Simulation summary

Within MACE-MPA-0 (machine-learned potential), RuRh2Co2 [P3m1] is found to have a bulk modulus of 246 GPa.